Calculated properties

| Compound | System | Theory | Remark | E_th (thermochemical, 0 K) [eV] |
|---|---|---|---|---|
| the gas-phase dissociative electron attachment e⁻ + InCl(NMe2) → In(NMe2) + Cl⁻ | - | PBE0-D3(BJ)//ωB97X-D3(BJ) | not checked against measurements | -0.99 |
| CF₃CFC(O)CF(CF₃)₂⁻ + F dissociation channel of electron attachment to an isolated C₆F₁₂O molecule | parent molecule: perfluoro(2-methyl-3-pentanone) | B2GP-PLYP-D3(BJ)//ωB97X-D3(BJ) | not checked against measurements | 1.03 |
| ion-pair production in the gas phase (e + CHF₂CN → CHFCN⁺ + F⁻ + e) | parent molecule: difluoroacetonitrile | PBE0-D3(BJ)//ωB97X-D3(BJ) | not checked against measurements | 11.09 |
| gas-phase DEA process e⁻ + In(CF₃) → In + CF₃⁻ | - | B2GP-PLYP-D3(BJ)//ωB97X-D3(BJ) | not checked against measurements | 0.77 |
| gas-phase dissociative electron attachment e⁻ + LaCl2(NEtMe) → LaCl(NEtMe)⁻ + Cl | - | B2GP-PLYP-D3(BJ)//ωB97X-D3(BJ) | not checked against measurements | 4.53 |
| the gas-phase dissociative electron attachment e⁻ + LaH → La⁻ + H | - | PBE0-D3(BJ)//ωB97X-D3(BJ) | not checked against measurements; an atom's spin-orbit lowering may be too small | 2.20 |
| gas-phase dissociative electron attachment e⁻ + InHEt → InEt⁻ + H | - | ωB97M-V//ωB97X-D3(BJ) | not checked against measurements | 1.31 |
| the gas-phase dissociative ionization e⁻ + SiMe3(NHMe) → SiMe3⁺ + NHMe + 2 e⁻ | - | B2GP-PLYP-D3(BJ)//ωB97X-D3(BJ) | not checked against measurements | 10.47 |
| gas-phase dissociative electron attachment e⁻ + Ge(OH)(OiPr) → Ge(OiPr) + OH⁻ | - | PBE0-D3(BJ)//ωB97X-D3(BJ) | not checked against measurements | 2.80 |
| the gas-phase dissociative ionization e⁻ + CaF2 → CaF⁺ + F + 2 e⁻ | - | r2SCAN-D4//ωB97X-D3(BJ) | not checked against measurements | 11.71 |
| the gas-phase dissociative electron attachment e⁻ + GaHI2 → GaI2 + H⁻ | - | CCSD(T)//ωB97X-D3(BJ) | not checked against measurements | 2.36 |
| gas-phase ion-pair formation e⁻ + NiCp2 → NiCp⁺ + Cp⁻ + e⁻ | - | B2GP-PLYP-D3(BJ)//ωB97X-D3(BJ) | not checked against measurements | 8.57 |
| dissociative electron attachment to gas-phase SiH₂Br yielding Br⁻ and SiH₂ | - | r2SCAN-D4//ωB97X-D3(BJ) | not checked against measurements | 0.07 |
| dissociative electron attachment to gas-phase SiO(OH) yielding O⁻ and Si(OH) | - | B2GP-PLYP-D3(BJ)//ωB97X-D3(BJ) | not checked against measurements | 4.31 |
| ion-pair production in the gas phase (e + ReCl₃ → ReCl₂⁺ + Cl⁻ + e) | - | PBE0-D3(BJ)//ωB97X-D3(BJ) | not checked against measurements | 8.63 |
| the gas-phase dissociative electron attachment e⁻ + ZnCl2(NH3) → ZnCl(NH3)⁻ (as loosely held pieces) + Cl | - | CCSD(T)//ωB97X-D3(BJ) | not checked against measurements | 2.93 |
| gas-phase C₂H₄⁺ formation via e⁻ + AlF₃(C₂H₄) → AlF₃ + C₂H₄⁺ + 2e⁻ | - | B2GP-PLYP-D3(BJ)//ωB97X-D3(BJ) | not checked against measurements | 10.95 |
| ion-pair production in the gas phase (e + CdCl₂ → CdCl⁺ + Cl⁻ + e) | - | PBE0-D3(BJ)//ωB97X-D3(BJ) | not checked against measurements | 8.98 |
| gas-phase ion-pair process e⁻ + Ru(OH)₄ → Ru(OH)₃⁺ + OH⁻ + e⁻ | - | B2GP-PLYP-D3(BJ)//ωB97X-D3(BJ) | not checked against measurements | 9.57 |
| gas-phase dissociative ionization e⁻ + GaEt3 → GaEt2⁺ + C2H5 + 2 e⁻ | - | ωB97M-V//ωB97X-D3(BJ) | not checked against measurements | 8.75 |
| the gas-phase dissociative electron attachment e⁻ + Pd(O2CH) → Pd + O2CH⁻ | - | r2SCAN-D4//ωB97X-D3(BJ) | not checked against measurements | -0.07 |
| gas-phase dissociative electron attachment e⁻ + TiCpMe2 → TiMe2 + Cp⁻ | - | B2GP-PLYP-D3(BJ)//ωB97X-D3(BJ) | not checked against measurements | 2.42 |
| the gas-phase dissociative electron attachment e⁻ + InFI → InF + I⁻ | - | CCSD(T)//ωB97X-D3(BJ) | not checked against measurements | -2.32 |
| process RuI(CO)₃(g) + e⁻ → Ru(CO)₃(g) + I⁺(g) + 2e⁻ | - | PBE0-D3(BJ)//ωB97X-D3(BJ) | not checked against measurements; includes a large, rough spin-orbit shift | 12.93 |